DFT results

crystal, space group, system, functional, remark, result
tetragonal strontium titanate, I4/mcm, "technetium-for-titanium substitution, net spin 2 μB at charge +1 and 3 μB at charge 0", HISS + one-dimensional multiphonon theory with HSE06 coupling, "depends on the cell's size; may include a distortion of the host itself; other routes probably dominate; such values missed their lab check badly, and real capture can be far faster", "direct non-radiative multiphonon capture cross-section for electrons at room temperature, defect initially in charge state +1 5.4e-18 cm²"
a-InGaO (In:Ga = 1:1), -, "Ga atom (bonded to 4 O; 2.80 Å from the defect) at an O vacancy (charge +2; the missing O was bonded to 1 In and 2 Ga; nearest metals In at 2.2 Å, Ga at 2.4 Å, Ga at 2.8 Å, In at 2.9 Å and In at 3.4 Å)", r2SCAN meta-GGA, such values missed their lab check; a learned potential made the glass; includes a lasting rearrangement of the glass, ⁷¹Ga quadrupolar coupling constant C_Q 19.6 MHz; EFG tensor asymmetry 0.82
iridium monosilicide (IrSi), Pnma, calcium-for-iridium substitution, r2SCAN meta-GGA, not checked against measurements, "defect formation energy of dissolved Ca, chemical potentials fixed by bulk Ca and bulk Ir 1.93 eV"
HfF₄(100), -, "ligand transfer F* + WCl6 → Cl* + WFCl5, which hands Cl to a top Hf atom (originally bonded to 6 F), 1.52 nm² cell", r²SCAN+rVV10, this method missed its lab check on barriers, intrinsic barrier from the adsorbed state 0.81 eV; ΔETS (relative to the separated reactants) -0.10 eV; transition-state energy relative to the adsorbed products 0.79 eV
the reaction CH* + O* → OH* + C* on Rh(100), -, -, harmonic transition-state theory on r²SCAN+rVV10//rev-vdW-DF2, the same calculation in rev-vdW-DF2 missed its lab check on barriers, "log10 of the forward rate constant in site⁻¹ s⁻¹ at 200 °C and unit coverages -7.0; log10 of the forward rate constant in site⁻¹ s⁻¹ at 300 °C and unit coverages -3.6; log10 of the forward rate constant in site⁻¹ s⁻¹ at 400 °C and unit coverages -1.2; log10 of the reverse rate constant in s⁻¹ at 300 °C, per site at unit coverages -5.6"
α-alumina, -, "pair made of a carbon-for-aluminum substitution and a zinc-for-aluminum substitution, charge +3, spin 3/2, about C3 symmetry, nucleus: Al with 6 O at 1.81 to 1.98 Å, 1.94 Å from the atom with the most spin, mean of 3 alike", HSE06 hybrid DFT, a state with opposed spins is lower; the ground state is unsure; the isotropic part lacks core polarization, aluminum-27 A-tensor principal value closest to zero -5.21 MHz; ²⁷Al principal hyperfine constant Aii (middle in magnitude) -6.57 MHz; aluminum-27 A-tensor principal value with the largest magnitude -6.82 MHz
amorphous InGaZnO4 with 6.9 OH per nm², -, "band of the symmetric C-H stretch of CH3 bonded to C (3 modes per cell) at the reacting site before the step O-H* + O-SiH2(NHtBu)* → (O)2SiH2* + tBuNH2 (earlier: SiH2(NHtBu)2 binds at O-H and loses NHtBu as tBuNH2), 1.2 nm² cell", rev-vdW-DF2, "one small patch, and a learned potential made the glass", average interatomic distance in the bonds that stretch 1.104 Å
Mg_3 supported on bare W₂N(001) with the tetragonal β-Mo₂N structure, -, "lowest form found, unreacted with the surface", GGA-PBEsol, "the same calculation in r2SCAN+rVV10 missed its lab check; the surface is metastable, as it has a lower form", "binding energy per atom relative to isolated adatoms (positive = bound) 0.19 eV; E_detach (one atom to an isolated adatom) 0.38 eV; formation energy per atom with respect to bulk metal -0.56 eV; average binding energy per atom of the supported cluster, free-atom reference (positive = bound) 2.28 eV"
adsorbate-free Al(111), -, "reaction B2H6 → H* + B2H5* (dissociative adsorption), 1.10 nm² cell", transition-state theory on RPBE//r²SCAN+rVV10, r2SCAN+rVV10 missed its lab check on barriers, "lg(r/s⁻¹) per free surface site, gas → TS, 1 Torr, 100 °C -14.2; lg(r/s⁻¹) per free surface site, gas → TS, 1 Torr, 200 °C -10.6; lg(r/s⁻¹) per free surface site, gas → TS, 1 Torr, 300 °C -8.3; lg(r/s⁻¹) per free surface site, gas → TS, 1 Torr, 400 °C -6.5"
"fluorinated rutile GeO2(110), with 5.6 terminal F and 5.6 bridging F per nm²", -, "etch step *GeF + HF(g) → *GeF-F + H (on 1 O) (HF splitting its H-F bond), 1.07 nm² cell", rev-vdW-DF2//r²SCAN+rVV10, not checked against measurements; other bonds change too; sensitive to the slab's thickness, E_rxn (product minus isolated reactants) 1.14 eV
bixbyite indium oxide, Ia-3, "pair made of a hafnium-for-indium substitution and a magnesium-for-indium substitution, charge +1, spin 1/2, on the In site with 6 O at a mean 2.18 Å and the In site with 6 O at a mean 2.19 Å, about C1 symmetry, nucleus: In with 6 O at 2.12 to 2.29 Å, 2.29 Å from the atom with the most spin", DD-PBE0 on HSE06 geometries, -, indium-115 quadrupole coupling constant eQV_zz/h 185 MHz; site spin magnetisation (Voronoi-cell integration) -0.005 electrons
silicon (Si), Fd-3m, "Zr_i at the core of the vacancy-type Frank partial dislocation, Burgers vector 1/3⟨111⟩, line along ⟨110⟩, fault plane (111), core structure: 5/7 ring, with every atom fourfold, one defect per 15.4 Å of line", r2SCAN meta-GGA, not checked against measurements, "charge transition level ε(+1/0) in the bulk, relative to the VBM 0.64 eV; charge transition level ε(0/-1) in the bulk, relative to the VBM 0.70 eV"
a-GaZnO (Ga:Zn = 5:1), -, "O atom (neighbours Ga at 1.83 Å (which has 4 O), Ga at 1.92 Å (5 O), Ga at 2.05 Å (5 O)), defect-free, quenched sample 6, 1 eV broadening, energy scale calibrated to ZnO's measured peak", LAK with a full core hole on r²SCAN geometries, such values missed their lab check; a learned potential made the glass, O K-edge absorption onset at a cross section of 0.25 Mb 532.72 eV; centroid energy of the O K-edge absorption spectrum between 528 and 548 eV 538.85 eV; location of the 1st of 3 maxima in the O K-edge absorption cross-section 534.4 eV; O K-edge NEXAFS peak energy (2nd peak out of 3) 540.3 eV; energy of the 3rd of 3 absorption maxima at the oxygen K edge 545.5 eV
Al(C2H5)2Cp adsorbed on Al/Ru-terminated RuAl(110), -, -, optB88-vdW//rev-vdW-DF2, "the same calculation in rev-vdW-DF2 missed its lab check; an adsorbate's ring lies on the surface, and has nearly left its metal", "formation energy (against Al(C2H5)2Cp(g)) -3.01 eV; energy of formation from Al(s), CH₄(g) and H₂(g) 5.41 eV"
"AlMe2(OiPr) adsorbed on fluorinated rutile TiO2(110), with 5.2 terminal F and 5.2 bridging F per nm²", -, "coverage 0.87 per nm², intact", rev-vdW-DF2//r²SCAN+rVV10, "not checked against measurements; depends on the slab's thickness; counts from the monomer, though the vapour can be largely dimers; the surface is metastable, as it has a lower form; at best metastable, as a reacted form is lower in r2SCAN+rVV10; a bond of the surface opens", adsorption energy E_ads (negative = exothermic) -1.43 eV
adsorbate-free Mo(110), -, "Ti atom (bonded to 4 Br, and to 4 Mo of the surface) of intact adsorbed TiBr4, coverage 0.89 per nm²", PBEsol ΔSCF on r²SCAN+rVV10 geometries, "not checked against measurements; partly dissociated, with a bond stretched by over 18%; at best metastable, as a reacted form is lower; less sure for a transition metal in a compound", XPS chemical shift of Ti 2p3/2 vs. Ti bonded to 4 Br in TiBr₄(g) (adsorbate-free surface work function added) -5.06 eV
amorphous indium gallium zinc oxide with an atomic ratio of In:Ga:Zn = 1:1:2, -, "Zn atom (bonded to 4 O; 2.51 Å from the defect) at interstitial H (charge +1; as a hydroxyl; nearest metals Zn at 2.5 Å, Zn at 2.5 Å, In at 2.7 Å, In at 2.7 Å and In at 2.7 Å)", r2SCAN meta-GGA, "not checked against measurements; a learned potential made the glass; includes a lasting rearrangement of the glass; without the cell's charged background, about 0.2 eV higher per unit of positive charge; with the core hole its sign may differ", initial-state Zn 1s core-level binding energy shift relative to the Zn average in the defect-free film 0.02 eV; defect-induced initial-state shift in the Zn 1s binding energy of the same atom 0.33 eV
3C-silicon carbide, F-43m, "iridium-for-silicon substitution, 3C polytype, charge 0, spin 1/2, about Cs symmetry, nucleus: C with 3 Si at 1.87 to 1.91 Å and 1 Ir at 2.00 Å, 2.0 Å from the atom with the most spin", r²SCAN on HSE06 geometries, probably depends on the cell's size, site spin magnetisation (Voronoi-cell integration) 0.051 electrons
MoP, P-6m2, C trapped at a vacancy of P, r2SCAN meta-GGA, not checked against measurements, log₁₀ cv for 50% C trapping at 100 °C (cv in vacancies per host atom) -65.1; log₁₀ cv for 50% C trapping at 400 °C (cv in vacancies per host atom) -36.3; log₁₀ cv for 50% C trapping at 800 °C (cv in vacancies per host atom) -22.9
gas-phase conversion of Al(CH₃)ClF to AlClF₂ via protonolysis by HF with release of CH₄, -, -, ωB97X-D3(BJ), -, "Al–C bond distance (reacting bond, first reactant) 1.92 Å; Al–C Mayer bond order in the first reactant (reacting bond) 1.13; Hirshfeld charge of Al in the first reactant 0.64 e; bond distance d(H–F) (reactant 2, reacting bond) 0.93 Å; Mayer bond order of the reacting H-F bond in the second reactant 0.97"
TiN, Fm-3m, "randomly placed F atoms on N sites, 2.9 per 100 lattice sites, or 6% of the N sites", LDA on PBEsol geometries, -, N(EF) 0.41 states/(eV atom)
polar orthorhombic (Pca21) HfO2 with Y on 6.25% of the cation sites and H on 3.12% of the anion sites, -, "stress-free, one quasi-random Hf30Y2O62H2 cell", GGA-PBEsol, not checked against measurements, calculated bandgap energy (counting any defect levels) 4.25 eV
monoclinic zirconia, P2₁/c, "pair made of a titanium-for-zirconium substitution and an oxygen self-interstitial, charge +1, spin 1/2, about C1 symmetry, nucleus: Ti with 7 O at 1.87 to 2.35 Å, part of the defect, 2.98 Å from the atom with the most spin", HSE06 hybrid DFT, not checked against measurements, ⁴⁷Ti quadrupolar coupling constant 16.3 MHz; asymmetry parameter of the electric-field-gradient (EFG) tensor 0.50
SnF₄(001), -, "ligand transfer F* + HCl → Cl* + HF, which hands Cl to a top Sn atom (originally bonded to 6 F), 1.65 nm² cell", ωB97M-V//r²SCAN+rVV10, not checked against measurements, "reactant adsorption energy before reaction (negative means binding) -0.25 eV; overall reaction energy, separated reactants to separated products -0.36 eV"